Calculated properties

Q: What does PBEsol give for Ge1 Mg4 O8 Si1 (P3m1, trigonal)?
A: The ΔH$_{f}$ is -2.63 eV/atom.